Crystal & Space group & Case & Functional & Remark & Work function Φ [eV] & lab value \\
\hline
Pt8Ge & I4/mmm & (100) facet, 12.4 Å thick layer & HSE & - & 5.07 & - \\
Re4YSi2 & P4_2/mnm & (001) facet, 10.3 Å thick layer & SG4 & - & 4.51 & - \\
AlIr2HfSr & I-4m2 & (100) facet, 17.0 Å thick layer & r²SCAN & - & 3.56 & - \\
Rh2W & Pnma & (010) facet, 6.5 Å thick layer & GGA-PBEsol & - & 5.10 & - \\
CoTiGe2 & P4/nmm & (100) facet, 5.5 Å thick layer & optPBE-vdW & - & 4.43 & - \\
CaCoMnGe2 & I-4m2 & (100) surface, 5.9 Å film & GGA-PBEsol & - & 3.86 & - \\
PtAg5 & - & (10-10) film, about 13 Å thick ({11-20} on the underlying hexagonal axes) & HSE & - & 4.20 & - \\
Co3Fe4 & - & (001) thin film, ~10 Å slab cut parallel to {100} of the cubic parent structure, with Ru occupying the outermost Fe sites & MS-B86bl & - & 4.59 & - \\
Mn & P63/mmc & (0001) surface, 4.0 Å film & GGA-PBEsol & - & 5.01 & Mn (α, I-43m): work function = 3.83 eV \\
Cu2ScSi & Cmcm & (001) facet, 6.3 Å thick layer & WC & doubtful & 3.68 & - \\
Sc5AsSe5 & C2/m & (100) facet, 5.7 Å thick layer & N12 & - & 3.59 & - \\
Y2PtTe & R-3m & (11-20) surface, 8.2 Å film & HSE & - & 3.41 & - \\